First-principles data

## PbMgF₆ (R3̄, #148)
GW (G0W0 from HSE06) results
theoretical min. direct gap: 5.423 eV

## InAl4NAs4 (Imm2)
PBEsol results
remark: without LO-TO splitting
maximum zone-center phonon frequency (no LO-TO splitting): 449 cm^-1